Calculated properties

LAK ΔSCF on r2SCAN geometries predicts that a Ga atom (with a share of the trapped electrons; neighbours O at 1.93, 2.02 and 2.05 Å; nearest metal Zn at 2.47 Å; 1.67 Å from the defect) at an O vacancy holding one H (charge -1; as H on metal; the missing O was bonded to 2 Ga and 1 Zn; nearest metals Zn at 1.5 Å, Ga at 1.7 Å, Ga at 2.1 Å, In at 3.3 Å and In at 3.8 Å) in amorphous InGaZnO4 of low density (5.24 g/cm³) (remark: not checked against measurements; a learned potential made the glass; metals trap two of the electrons, and in HSE06 such forms are almost never as stable as charge +1; without the cell's charged background, about 0.2 eV higher per unit of positive charge) has a Ga 2p core-level shift (CLS) from the mean Ga binding energy in the pristine film of -0.45 eV.
transition-state theory on optB88-vdW//r2SCAN+rVV10 predicts that the reaction [C2H3O2]* + Hf(NO3)4 → NO3* + [C2H3O2]Hf(NO3)3 at a full inhibitor layer of acetic acid (bound by AcOH + OH* → C2H3O2* + H2O; 3.4 per nm²), less one molecule per cell, on amorphous SiO₂ surface with an OH density of 4.1 nm⁻² (1.45 nm² cell, gas at 10 Pa) (remark: not checked against measurements; one patch of a glass that a learned potential made; the slab has a lower form; with estimated vibrations) has a log10 of the net turnover frequency in s⁻¹ at 150 °C, neglecting competing reactions of -10.7, a log10 of the net turnover frequency in s⁻¹ at 250 °C, neglecting competing reactions of -7.7 and a log10 of the net turnover frequency in s⁻¹ at 350 °C, neglecting competing reactions of -6.9.
r2SCAN+rVV10 predicts that a freestanding (111)-oriented cubic Fm-3m HfO₂ thin film with a thickness of 8 cation layers (bare, held to its symmetry) (remark: this method missed its lab check; keeps its phase only while its symmetry is held) has a deviation of the cation interplanar spacing d_1,2 from its bulk value (planes indexed from the surface, averaged over the two film surfaces) of -1.5 %, a deviation of the cation interplanar spacing d_2,3 from its bulk value (planes indexed from the surface, averaged over the two film surfaces) of 0.5 %, a deviation of the cation interplanar spacing d_3,4 from its bulk value (planes indexed from the surface, averaged over the two film surfaces) of 0.1 % and a deviation of the cation interplanar spacing d_4,5 from its bulk value (planes indexed from the surface, averaged over the two film surfaces) of 0.2 %.
optB88-vdW//r2SCAN+rVV10 predicts that the reaction MoCl5 → MoCl4* + Cl* at a full inhibitor layer of butylphosphonic acid (bound by BuPO3H2 → PC4H10O3* + ½ H2; 5.9 per nm²) on clean (110) surface of molybdenum (1.54 nm² cell) (remark: not checked against measurements; from a constrained structure, not a true saddle; the adsorbed precursor is ionized, so this holds only at about one per cell) has an activation barrier from the adsorbed state of 8.14 eV.
DD-r2SCAN gives Zn on Si's site next to interstitial Ni in diamond cubic Si (Fd-3m) (net spin 2 μB at charge 0 and 1 μB at charge -1) (remark: the spin is unsure) a total mass-weighted distortion ΔQ (0/-1) of 1.62 amu^½ Å and a largest atomic displacement between the 0 and -1 charge states of 0.12 Å.
PBEsol ΔSCF on r2SCAN+rVV10 geometries gives a surface Ni atom (bonded to 4 Si, and to 2 Si of the adsorbate; 0.2 Å above the adsorbate-free surface's top heavy atom) beside reacted Si2H6 (split into H4Si2 (on Ni) and 2 × H (on Si)) on bare (010) surface of NiSi (space group Pnma, b < a and b < c) (coverage 0.89 per nm²) (remark: its lab check passed, but had no case like this; the thin slab distorts; the surface is metastable, as it has a lower form; other products may be lower) a Ni 2p3/2 binding energy shift relative to the substrate peak of -0.11 eV.
r2SCAN meta-GGA gives a Ga atom (bonded to 4 O; 2.39 Å from the defect) at interstitial H (charge +1; as a hydroxyl; nearest metals Zn at 2.4 Å, Ga at 2.4 Å, In at 2.4 Å, Ga at 2.8 Å and In at 2.8 Å) in amorphous In-Ga-Zn-O (In:Ga:Zn = 1:2:1) (remark: such values missed their lab check; a learned potential made the glass) a ⁷¹Ga quadrupole coupling constant (C_Q) of 20.5 MHz and a η (EFG) of 0.12.
ωB97M-V/SMD//B3LYP-D4 gives Si–N bond cleavage in the silicon oxynitride cluster model Si(OSiH₃)(NH₂)₂-NHSiH₃ by OH⁻ in aqueous solution (3 further explicit waters, etchant at 1 mol/L, associative path) (remark: this method missed its lab check; the change with temperature is unreliable; ωB97M-V's Si-N barriers are far below those from measured etch rates) a Gibbs energy of activation at 80 °C taken as the largest increase from the reactants or any preceding minimum of 66.5 kJ/mol and a log10(k_Eyring/s⁻¹) per bond at 80 °C with 1 mol/L etchant of 3.0.
DFT (PBEsol) gives a cluster of 5 Mn atoms on the bare TiN(100) surface (unreacted with the surface) (remark: the same calculation in r2SCAN+rVV10 missed its lab check) an energy of the heaped or upright form less the flat-lying form of -0.50 eV.
r2SCAN with semicore states gives a Ga atom (bonded to 4 O at 1.84 to 1.89 Å) (the higher in coupling of 2 such) in amorphous In-Ga oxide (In:Ga = 1:1) (defect-free, quenched sample 4) (remark: such values missed their lab check; a learned potential made the glass) a ⁷¹Ga quadrupole coupling constant (C_Q) of 15.5 MHz.
LC-ωPBE-D3(BJ)/SMD//B3LYP-D4 with no outer waters predicts that the aqueous ligand substitution [SbF₃(OH)₃]⁻ + HF → [SbF₄(OH)₂]⁻ + H₂O (remark: not checked against measurements, and ωB97M-V/SMD's mean absolute error on binding constants is 8.1 log units) has a log K_eq at 25 °C of 6.1.
ωB97M-V/SMD//B3LYP-D4 gives the aqueous cleavage of the Ge-H bond of Ge(OH)3-H by water (3 further explicit waters, in pure water, associative path) (remark: this method missed its lab check; ωB97M-V's barriers for Ge and SiGe are far above those from measured etch rates) a contribution of the gas-phase electronic energy to Δ‡G at T = 25 °C of 89.1 kJ/mol, a ΔΔG‡_solv (continuum model, 25 °C) of 9.6 kJ/mol, a zero-point correction to the Gibbs free energy barrier at 25 °C of 1.2 kJ/mol, a thermal enthalpy term in the activation free energy at 25 °C of -2.9 kJ/mol and an entropic component of the activation free energy (−TΔS, 25 °C) of 48.3 kJ/mol.
r2SCAN on r2SCAN+rVV10 geometries predicts that a B atom (in B2H6; bonded to 4 H) of reacted B2H6 (rearranged) on OH-terminated amorphous Al₂O₃ (7.2 OH nm⁻²) (coverage 0.90 per nm²) (remark: one small patch, and a learned potential made the glass; the surface is metastable, as it has a lower form; other products may be lower) has a ground-state QTAIM charge of B of 1.75 e, a net Bader charge of the core-ionized boron atom, core-hole charge included of -0.04 e and an increase in the adsorbate's Bader electron population with the core hole (an overestimate of the charge transfer) of 0.14.
optB88-vdW//rev-vdW-DF2 gives the reaction CH3OH* → CH2OH* + H* on Si-terminated NiSi2(111) (remark: the same calculation in rev-vdW-DF2 missed its lab check) an activation energy (E_a) relative to the adsorbed reactant state of 1.74 eV and a transition-state energy relative to the gas-phase reactant of 1.25 eV.
ωB97M-V//ωB97X-D3(BJ) predicts that the gas-phase dissociation Me2NNH2⁺ → NMe2⁺ + NH2 (parent molecule: 1,1-dimethylhydrazine) (remark: not checked against measurements; a ground state's spin is unsure; the ion is taken intact, though it has a lower isomer) has a ΔE of dissociation at 0 K of 4.24 eV.
HSE06 hybrid DFT gives ordinary Ge–Ge bond in the vicinity of the Ge(001)/GeO₂ interface (1.1 Å into the Ge from interface 1, total charge +1, reaction: Ge-H-Ge → Ge-Ge + H on a nearby anion) (remark: one path at one site in one model; the products have a lower arrangement; not checked against measurements) an energy change of the reaction (products minus reactants) of -0.40 eV.